(101)-oriented alpha-cristobalite SiO2 with a silanol number of 4.9 OH/nm2 (all single silanols), reaction Ge-O-H* + Ti(OMe)4 → Ge-O-Ti(OMe)3* + MeOH (next cycle's ligand exchange; following O-H* + GeCl4 → O-GeCl3* + HCl and then O-GeCl3* + H2O → O-GeCl2(OH)* + HCl and then O-GeCl2(OH)* + H2O → O-GeCl(OH)2* + HCl and then O-GeCl(OH)2* + H2O → O-Ge(OH)3* + HCl; the grafted Ge is bonded to one O of the surface), 1.63 nm² cell by r²SCAN+rVV10 -> zero-point energy correction to the activation barrier from the adsorbed state -0.09 eV, change in zero-point energy from the separated reactants to the transition state -0.05 eV, change in zero-point energy upon adsorption, before any reaction 0.04 eV, ΔZPVE from isolated reactants to isolated products 0.00 eV